DFT results

DFT (r2SCAN) gives La2GaSi2 [C2/m] a Ga 4p orbital occupancy per atom of 2.2, a barycentre of the filled part of the Ga 4p band referenced to the Fermi energy of -3.25 eV, a Si 3p orbital occupancy per atom of 2.8 and a barycentre of the filled part of the Si 3p band referenced to the Fermi energy of -2.60 eV. r2SCAN+U predicts that KLi3FeC6O12 [C2/c] has a K 3p orbital occupancy per atom of 6.0, a potassium 3p band centre (filled states only, valence band top at zero) of -13.37 eV, a Fe 3d orbital occupancy per atom of 6.2, an iron 3d band centre (filled states only, valence band top at zero) of -3.16 eV, a C 2p orbital occupancy per atom of 1.4 and a carbon 2p band centre (filled states only, valence band top at zero) of -6.89 eV. r2SCAN+rVV10 predicts that Th3CeSr4P8 [R-3m] has a P 3p orbital occupancy per atom of 4.2 and a phosphorus 3p band centre (filled states only, valence band top at zero) of -1.26 eV. DFT (r2SCAN) predicts that VNi2Ir8 [C2/m] has a V 3d orbital occupancy per atom of 3.8, a barycentre of the filled part of the V 3d band referenced to the Fermi energy of -2.62 eV, a Ni 3d orbital occupancy per atom of 8.8, a barycentre of the filled part of the Ni 3d band referenced to the Fermi energy of -1.91 eV, an Ir 5d orbital occupancy per atom of 7.9 and a barycentre of the filled part of the Ir 5d band referenced to the Fermi energy of -3.82 eV. DFT (r2SCAN) gives L12 Pt3Ga [Pm-3m] a Pt 5d orbital occupancy per atom of 8.9, a barycentre of the filled part of the Pt 5d band referenced to the Fermi energy of -3.43 eV, a Ga 4s orbital occupancy per atom of 1.3, a barycentre of the filled part of the Ga 4s band referenced to the Fermi energy of -6.59 eV, a Ga 4p orbital occupancy per atom of 2.1 and a barycentre of the filled part of the Ga 4p band referenced to the Fermi energy of -4.92 eV. DFT (r2SCAN) predicts that GaAgPdSc [F-43m] has a Ga 4s orbital occupancy per atom of 1.3, a barycentre of the filled part of the Ga 4s band referenced to the Fermi energy of -6.84 eV, a Ga 4p orbital occupancy per atom of 2.7 and a barycentre of the filled part of the Ga 4p band referenced to the Fermi energy of -2.89 eV. r2SCAN+rVV10 gives YSr2LiTe4 [P2/m] an Y 4d orbital occupancy per atom of 1.8, a Te 5s orbital occupancy per atom of 1.8, a tellurium 5s band centre (filled states only, valence band top at zero) of -10.14 eV, a Te 5p orbital occupancy per atom of 5.1 and a tellurium 5p band centre (filled states only, valence band top at zero) of -1.71 eV. DFT (r2SCAN) predicts that Ru6ScGe6 [P6/mmm] has a Sc 3d orbital occupancy per atom of 1.8, a barycentre of the filled part of the Sc 3d band referenced to the Fermi energy of -2.52 eV, a Ru 4d orbital occupancy per atom of 7.4, a barycentre of the filled part of the Ru 4d band referenced to the Fermi energy of -2.66 eV, a Ge 4s orbital occupancy per atom of 1.4 and a barycentre of the filled part of the Ge 4s band referenced to the Fermi energy of -9.30 eV. DFT (r2SCAN) predicts that Sn7Au2Ba3 [Cmmm] has a Ba 5p orbital occupancy per atom of 6.0, a barycentre of the filled part of the Ba 5p band referenced to the Fermi energy of -13.75 eV, an Au 5d orbital occupancy per atom of 9.6, a barycentre of the filled part of the Au 5d band referenced to the Fermi energy of -4.97 eV, a Sn 5s orbital occupancy per atom of 1.7 and a barycentre of the filled part of the Sn 5s band referenced to the Fermi energy of -7.00 eV. r2SCAN+rVV10 gives Sr2Ba2Sb2S [I4/mmm] a S 3p orbital occupancy per atom of 5.4 and a sulfur 3p band centre (filled states only, valence band top at zero) of -3.41 eV. r2SCAN+U gives Li2MnCrP2O8 [P21/m] an O 2p orbital occupancy per atom of 5.1 and an oxygen 2p band centre (filled states only, valence band top at zero) of -5.80 eV. DFT (r2SCAN) gives LaAuO2 [Immm] an O 2p orbital occupancy per atom of 4.8 and an oxygen 2p band centre (filled states only, valence band top at zero) of -3.21 eV.